Computed values

| crystal | symmetry | theory | result |
|---|---|---|---|
| hexagonal Os3Ca2Li | P63/mmc | DFT-LDA | shear modulus μ 58 GPa; Young's modulus (Y) 152 GPa |
| triclinic NaSiSe2 | P-1 | r2SCAN+rVV10 | crystallographic density Dx 3.33 g/cm^3; energy relative to competing phases 2 meV atom⁻¹; cohesive energy per atom 3.70 eV per atom |